Computed values

In3Sn (space group C2/m) / r²SCAN / density: 7.23 g/cm³ / cohesive energy: 2.55 eV/atom / states at Fermi level: 0.45 per eV per atom
CsGaSe3 (space group P21/c) / r2SCAN+rVV10 / density: 4.60 g/cm³ / energy above competing phases: 5 meV/atom / cohesive energy: 3.32 eV/atom
Li6Au3In (space group P2_1/m) / r²SCAN / density: 7.72 g/cm³ / energy above competing phases: 25 meV/atom / cohesive energy: 2.67 eV/atom / states at Fermi level: 0.24 per eV per atom
Bi4In2S9 (space group P-3c1) / r2SCAN+rVV10 / density: 5.88 g/cm³ / energy above competing phases: 69 meV/atom / cohesive energy: 3.37 eV/atom
Zn2As2O7 (zinc pyroarsenate) (space group C2/c) / r2SCAN+rVV10 / density: 4.92 g/cm³ / energy above competing phases: 11 meV/atom / cohesive energy: 4.20 eV/atom
Cd3BeSe4 (space group P-43m) / r²SCAN / density: 5.40 g/cm³ / energy above competing phases: 41 meV/atom / cohesive energy: 2.91 eV/atom
ZrZn2Ge2 (space group P-3m1) / r2SCAN+rVV10 / density: 6.70 g/cm³ / energy above competing phases: 88 meV/atom / cohesive energy: 3.80 eV/atom / states at Fermi level: 0.17 per eV per atom
Sc4BS3 (space group Cmmm) / r²SCAN / density: 3.46 g/cm³ / energy above competing phases: 21 meV/atom / states at Fermi level: 0.23 per eV per atom
Mg2CdZn2Te5 (space group I-4m2) / r²SCAN / density: 4.83 g/cm³ / energy above competing phases: 15 meV/atom / cohesive energy: 2.63 eV/atom
Mg2VO3 (space group I4/mmm) / r2SCAN+U / density: 4.25 g/cm³ / energy above competing phases: 14 meV/atom
Ba2ZnTeO6 (space group R-3m) / r²SCAN / density: 6.63 g/cm³ / energy above competing phases: -41 meV/atom / cohesive energy: 4.69 eV/atom
LaHfSbO6 (space group P312) / r²SCAN / density: 6.84 g/cm³ / energy above competing phases: 37 meV/atom / cohesive energy: 6.27 eV/atom